Mg2GeSiN4 (#31) by a calculation of effective masses (r2SCAN on HSE06's structure, without spin-orbit coupling) => absolute CBM offset between spin channels 0.00 eV, splitting between the lowest and next conduction bands at the conduction band minimum 1.83 eV, closest approach in energy of the top valence band to the next lower band around the VBM 0.15 eV, minimum eigenvalue of the hole effective-mass tensor 0.61 m0, abs(Ev↑ − Ev↓) 0.00 eV, energy separation between the highest and second-highest valence bands at the VBM k-point 0.23 eV
Tl2MgC2O6 (#166) by r2SCAN+rVV10 => bulk modulus K 48 GPa
Ga15OsSi8Te8 (#5) by r2SCAN+rVV10 => formation energy -0.10 eV/atom
Ta3S2 (#39) by r²SCAN => D_calc 11.00 g/cm3, formation energy with respect to competing phases -45 meV per atom, atomization energy per atom 6.84 eV/atom, DOS(EF) 0.07 per eV per atom
skutterudite Ru4CeSb12 by r²SCAN => formation energy -0.40 eV/atom
Cu2IrO5 (C2/c) by r²SCAN => theoretical energy band gap 0.00 eV
Ti7SiN8 (#225), ion: H, by: interstitial, directions: 1 by a learned potential (on structures that it relaxed and DFT didn't) => ML-potential diffusion barrier for interstitial hydrogen along the most favourable path 1.06 eV
SbSe2 (C2/m), orbitals: Sb Se by r2SCAN+D3 => theoretical difference between the minimum direct gap and the fundamental band gap of the freestanding monolayer 0.49 eV, single-layer E_vac − E_VBM (E_vac − EF for a metal) 5.24 eV, vacuum level difference across the freestanding monolayer 0.00 eV, theoretical band gap increase from bulk to freestanding monolayer 0.44 eV, net sheet magnetisation of a free-standing layer 0 μB per nm²